First-principles data

When a titanium atom occupying a boron lattice site (TiB) in BN (space group No. 216) (charge 0, spin 1/2, about D2d symmetry, nucleus: B with 4 N at 1.56 Å, 3.62 Å from the atom with the most spin, mean of 2 alike) is calculated with r2SCAN on HSE06 geometries (remark: in a test radical the isotropic part was over 25% off the all-electron value), the isotropic ¹¹B hyperfine coupling a is 0.01 MHz and the axial ¹¹B hyperfine coupling b (A∥ = a + 2b) is 0.50 MHz.